DFT results

| Crystal | Space group | Case | Method | Result |
|---|---|---|---|---|
| Mg2SnSiAs4 | I-4 | - | r²SCAN | lowest zone-centre optic mode frequency (negative when imaginary) 75.73 cm^-1; average electronic part of the relative permittivity 9.232; directionally averaged long-wavelength refractive index 3.038 |
| TaBiO5 | No. 85 | - | MACE-MPA-0 (machine-learned potential) | lowest zone-centre optic mode frequency (negative when imaginary) -38.00 cm^-1 |
| AuAgIn | No. 216 | - | BEEF-vdW | lowest zone-centre optic mode frequency (negative when imaginary) 90.23 cm^-1 |
| Pb3SnSeTe3 | P4/mmm | +2% biaxial strain in the (001) plane | GAM | lowest zone-centre optic mode frequency (negative when imaginary) -79.39 cm^-1 |